First-principles data

Al₂TiSi (I4/mmm, #139) by r²SCAN -> bulk modulus 125 GPa
TaAg₃Se₄ (P4̄3m, #215) by HSE -> theoretical least direct gap 2.95 eV
CuCaF₄ (I4/mcm, #140) by HSE -> formation energy -2.99 eV/atom
OsSn₈Pt₇S₈ (P1, #1) by r²SCAN -> formation energy -0.56 eV/atom